Formula	Symmetry	Case	Functional	Remark	Result	expt.
H2PbNi2As2O10	C2/m	-	GGA-PBE	not the ground state	ΔH<sub>f</sub> -1.05 eV/atom	-
WTiO4	Cmmm	-	GGA-PBE	-	ΔH<sub>f</sub> -2.40 eV/atom	-
Al<sub>2</sub>Ga<sub>3</sub>N<sub>2</sub>Sb<sub>3</sub>	No. 160	-	PBE+D3	-	ΔH<sub>f</sub> -0.02 eV/atom	-
MnZnTe<sub>2</sub>	No. 164	-	GGA-PBE	not the ground state	net magnetic moment μ 1.14 μB/atom	-
RuHfSn<sub>2</sub>O<sub>6</sub>	No. 12	-	MACE-MPA-0 (machine-learned potential)	-	softest optical mode frequency at q = 0 (negative if unstable) 34.17 cm^-1	-
ordered GaSb<sub>0.5</sub>As<sub>0.5</sub>	No. 156	-	PET-OMat-S (machine-learned potential)	without LO-TO splitting	highest optical phonon frequency at Γ 233 cm^-1	-
zinc-blende GaAs	-	-	GGA-PBE	-	bulk modulus K 62 GPa	bulk modulus 75.3 GPa (298 K, adiabatic)
InGa5P5As	P3m1	-	HSE06@PBE	-	computed direct gap E<sub>g</sub>,dir 1.497 eV	-
InCu	No. 221	-	PBE+D3	doubtful	⟨v<sub>F</sub>⟩ 11.31 10⁵ m/s	-
GeC	No. 156	-3% biaxial strain parallel to (0001)	DFT-LDA	-	computed direct gap E<sub>g</sub>,dir 3.650 eV	-
mu-Co<sub>7</sub>Nb<sub>6</sub>	-	+3% biaxial strain parallel to (0001)	GGA-PBEsol	-	DOS within ~0.4 eV of E<sub>F</sub> 1.234 states/eV per atom; electron spin polarization in an energy window around E<sub>F</sub> -7.47 %; largest local magnetic moment (spin contribution) 1.137 μB; strain energy 28.10 meV/atom; direction-averaged in-plane stress σ<sub>ip</sub> (positive for tension) 11.19 GPa	-
Ga<sub>3</sub>P<sub>2</sub>As	No. 44	uniaxially strained by -1.2% along [001]	GFN1-xTB (tight binding)	-	V/N 22.8 Å3/atom	-